Formula & Space group & Theory & Result \\
\hline
Fe4Ni7Ir & P-1 & DFT (r2SCAN) & EFG tensor eigenvalue V$_{zz}$ for Ir -3.88 ×10²¹ V/m²; iridium electric field gradient (EFG) asymmetry parameter 0.23; absolute value of the nuclear quadrupole coupling constant of iridium 76.6 MHz; highest NQR transition frequency for Ir 38.6 MHz \\
AlIrCl6 & C2 & r2SCAN+rVV10 & EFG tensor eigenvalue V$_{zz}$ for Ir 0.34 ×10²¹ V/m²; iridium electric field gradient (EFG) asymmetry parameter 0.80 \\
SnHgAg$_{2}$Te$_{3}$S & Cm, no. 8 & r2SCAN+rVV10 & EFG tensor eigenvalue V$_{zz}$ for Hg 19.1 ×10²¹ V/m²; mercury electric field gradient (EFG) asymmetry parameter 0.16; absolute value of the nuclear quadrupole coupling constant of mercury 179 MHz; highest NQR transition frequency for Hg 89.8 MHz \\
palladium iridium telluride Pd$_{2}$IrTe$_{6}$ & C2/m, no. 12 & r2SCAN+rVV10 & EFG tensor eigenvalue V$_{zz}$ for Ir 13.5 ×10²¹ V/m²; iridium electric field gradient (EFG) asymmetry parameter 0.11 \\
Ca-Pt compound Ca$_{5}$Pt$_{2}$ & C2/c, no. 15 & DFT (r2SCAN) & EFG tensor eigenvalue V$_{zz}$ for Pt 8.55 ×10²¹ V/m²; platinum electric field gradient (EFG) asymmetry parameter 0.50 \\
ZrAuZn3 & P21/m & DFT (r2SCAN) & EFG tensor eigenvalue V$_{zz}$ for Au 7.32 ×10²¹ V/m²; gold electric field gradient (EFG) asymmetry parameter 0.16 \\
Mg-Ir-Pd compound Mg$_{4}$IrPd$_{2}$ & R$\bar{3}$m, no. 166 & DFT (r2SCAN) & EFG tensor eigenvalue V$_{zz}$ for Ir -1.87 ×10²¹ V/m²; iridium electric field gradient (EFG) asymmetry parameter 0.00; absolute value of the nuclear quadrupole coupling constant of iridium 36.9 MHz; highest NQR transition frequency for Ir 18.4 MHz \\
Co3RuIr4 & P4/mmm & DFT (r2SCAN) & EFG tensor eigenvalue V$_{zz}$ for Ru -1.41 ×10²¹ V/m²; absolute value of the nuclear quadrupole coupling constant of ruthenium 15.7 MHz; highest NQR transition frequency for Ru 4.70 MHz \\
Li3Pt2Si & I41/amd & DFT (r2SCAN) & EFG tensor eigenvalue V$_{zz}$ for Pt 24.9 ×10²¹ V/m²; platinum electric field gradient (EFG) asymmetry parameter 0.37 \\
Sr-Pt-Zn compound SrPt$_{2}$Zn$_{2}$ & I4/mmm, no. 139 & DFT (r2SCAN) & EFG tensor eigenvalue V$_{zz}$ for Pt 21.7 ×10²¹ V/m²; platinum electric field gradient (EFG) asymmetry parameter 0.00 \\
Tl2OsO2F4 & C2/m & DFT (r2SCAN) & EFG tensor eigenvalue V$_{zz}$ for Os -47.4 ×10²¹ V/m²; osmium electric field gradient (EFG) asymmetry parameter 0.02; absolute value of the nuclear quadrupole coupling constant of osmium 986 MHz; highest NQR transition frequency for Os 493 MHz \\
In$_{3}$AgPt$_{2}$Y$_{2}$La & Amm2, no. 38 & DFT (r2SCAN) & EFG tensor eigenvalue V$_{zz}$ for Pt 41.7 ×10²¹ V/m²; platinum electric field gradient (EFG) asymmetry parameter 0.08 \\
AlPt$_{2}$PdZr$_{3}$Mg$_{2}$ & Amm2, no. 38 & DFT (r2SCAN) & EFG tensor eigenvalue V$_{zz}$ for Pt 33.5 ×10²¹ V/m²; platinum electric field gradient (EFG) asymmetry parameter 0.19 \\
Sc-Ag-Au compound Sc$_{2}$AgAu & P4/mmm, no. 123 & DFT (r2SCAN) & EFG tensor eigenvalue V$_{zz}$ for Au -5.60 ×10²¹ V/m²; gold electric field gradient (EFG) asymmetry parameter 0.00; absolute value of the nuclear quadrupole coupling constant of gold 74.0 MHz \\
AuCrI4 & C2/c & r2SCAN+U+rVV10 & EFG tensor eigenvalue V$_{zz}$ for Au -38.6 ×10²¹ V/m²; gold electric field gradient (EFG) asymmetry parameter 0.05; absolute value of the nuclear quadrupole coupling constant of gold 510 MHz; highest NQR transition frequency for Au 255 MHz \\
IrBr$_{2}$Cl$_{2}$ & P2/m, no. 10 & r2SCAN+rVV10 & EFG tensor eigenvalue V$_{zz}$ for Ir -12.2 ×10²¹ V/m²; iridium electric field gradient (EFG) asymmetry parameter 0.08; absolute value of the nuclear quadrupole coupling constant of iridium 241 MHz; highest NQR transition frequency for Ir 120 MHz \\
Ca-Cu-Au compound Ca$_{8}$Cu$_{2}$Au & Cm, no. 8 & DFT (r2SCAN) & EFG tensor eigenvalue V$_{zz}$ for Au -9.52 ×10²¹ V/m²; gold electric field gradient (EFG) asymmetry parameter 0.20 \\
Y-Ni-Ir compound Y$_{2}$Ni$_{2}$Ir & C2/c, no. 15 & DFT (r2SCAN) & EFG tensor eigenvalue V$_{zz}$ for Ir -15.2 ×10²¹ V/m²; iridium electric field gradient (EFG) asymmetry parameter 0.12; absolute value of the nuclear quadrupole coupling constant of iridium 300 MHz; highest NQR transition frequency for Ir 151 MHz \\
Hf2V3Ir & R-3m & DFT (r2SCAN) & EFG tensor eigenvalue V$_{zz}$ for Ir -4.64 ×10²¹ V/m²; iridium electric field gradient (EFG) asymmetry parameter 0.00; absolute value of the nuclear quadrupole coupling constant of iridium 91.5 MHz; highest NQR transition frequency for Ir 45.7 MHz \\
Ir-Pd-In compound IrPd$_{2}$In$_{4}$ & I4/mmm, no. 139 & DFT (r2SCAN) & EFG tensor eigenvalue V$_{zz}$ for Ir 1.01 ×10²¹ V/m²; iridium electric field gradient (EFG) asymmetry parameter 0.00; absolute value of the nuclear quadrupole coupling constant of iridium 20.0 MHz; highest NQR transition frequency for Ir 10.0 MHz \\
vanadium iridium carbide V$_{2}$IrC & P6$_{3}$/mmc, no. 194 & DFT (r2SCAN) & EFG tensor eigenvalue V$_{zz}$ for Ir -14.3 ×10²¹ V/m²; iridium electric field gradient (EFG) asymmetry parameter 0.00 \\
Pd-Au-Zn compound Pd$_{2}$Au$_{2}$Zn$_{5}$ & P$\bar{1}$, no. 2 & DFT (r2SCAN) & EFG tensor eigenvalue V$_{zz}$ for Pd -1.36 ×10²¹ V/m²; EFG tensor eigenvalue V$_{zz}$ for Au -6.43 ×10²¹ V/m²; gold electric field gradient (EFG) asymmetry parameter 0.42 \\
Ac-Au-In compound AcAu$_{2}$In$_{2}$ & I4/mmm, no. 139 & DFT (r2SCAN) & EFG tensor eigenvalue V$_{zz}$ for Au -12.2 ×10²¹ V/m²; gold electric field gradient (EFG) asymmetry parameter 0.00; absolute value of the nuclear quadrupole coupling constant of gold 162 MHz; highest NQR transition frequency for Au 81.0 MHz \\
Ba-Pt-Au compound Ba$_{3}$PtAu & C2/m, no. 12 & DFT (r2SCAN) & EFG tensor eigenvalue V$_{zz}$ for Pt -8.12 ×10²¹ V/m²; platinum electric field gradient (EFG) asymmetry parameter 0.35; EFG tensor eigenvalue V$_{zz}$ for Au -5.91 ×10²¹ V/m²; gold electric field gradient (EFG) asymmetry parameter 0.02; absolute value of the nuclear quadrupole coupling constant of gold 78.1 MHz; highest NQR transition frequency for Au 39.1 MHz \\